Computed values

When Be₂HgTe₄Zn (#156) is calculated with LDA, the hole mass (harmonic mean over directions) is 0.206 m_e.